DFT results

Crystal, Symmetry, Functional, Static dielectric constant
rhombohedral ordered Sc₀.₅Ga₀.₅N, R3m, PBEsol, 12.4